When tetragonal Ba2Sr2Bi2S (I4/mmm) is calculated with r²SCAN+SOC (remark: doubtful: the cell and its end members may not have kept one structure), the formation energy referenced to the I4/mmm phases of Sr4Bi2S and Ba4Bi2S is -78.63 meV/atom.
When an Al-on-Sn substitution (6-fold site) in rhombohedral Sn4SbP2 (R-3m) (1 out of 16) is calculated with TASK, the N(E) within ~0.4 eV of E_F is 0.289 states/eV per atom.
When a neutral Y interstitial in K2YBiS4 (P2/m) (32-atom cell) is calculated with DD-r²SCANH (remark: doubtful: a hybrid seldom loses a moment, so this one has probably kept a false state from its start), the computed widest gap in the density of states around E_F is 1.376 eV, the computed electronic gap between occupied and empty levels is 0.000 eV, the total spin moment per cell is 0.000 Bohr magnetons and the maximum local spin moment is 0.000 Bohr magnetons.
We ran DFT (PBEsol) on a Pt-on-In substitution (site 2 of 2) in rhombohedral RbScIn2Cl6 (R3) (1 out of 6) and found that its average bond length at the dopant site (6 nearest neighbors) is 3.137 Å and its atomic volume change ΔΩ/Ω_0 is 0.502 %.
We ran r2SCAN meta-GGA on the (11-20) surface of TaMo5 (P-3m1) (8.9 Å film) and found that its work function φ is 4.61 eV.
When the (100) surface of KCdAs (P4/nmm) (9.0 Å film) is calculated with optB88-vdW (remark: doubtful: it includes the strain energy of another functional's geometry), the specific surface energy is 0.56 J m-2.
We ran PBEsol+DMFT on a (100)-oriented orthorhombic NbNiGe surface (Pnma) (t_film = 9.4 Å) and found that its computed VBM–CBM gap is 0.00 eV.
When a (100)-oriented tetragonal Cs2HgSnTe4 surface (I-42m) (t_film = 4.5 Å) is calculated with SG4, the conduction band minimum below the vacuum level is 3.35 eV.
We ran DFT (PBEsol) on orthorhombic Hf2MoC2N (Imm2) and found that its volume per atom is 11.3 Å3/atom.
When orthorhombic Sc4Sb2PS (Cmmm) is calculated with PET-MAD-S 1.6 (machine-learned potential), the transverse sound velocity v_t of the polycrystalline aggregate is 3.319 km s⁻¹ and the Debye temperature derived from elastic moduli is 389.7 K.
When a Mg-on-Sc substitution (13-fold site) in tetragonal Sc3CoAu2 (P4/mmm) (1 out of 12) is calculated with PBEsol+DMFT, the largest lasting magnetic moment of any d shell in the paramagnetic regime is 0.358 Bohr magnetons and the maximum equal-time d-shell moment is 1.462 Bohr magnetons.
We ran HSE06 hybrid DFT on tetragonal LiAl2In3S4Se4 (P-4) and found that its formation energy referenced to the P-42m phases of LiIn5S4Se4 and LiAl5S4Se4 is -9.985 meV/atom.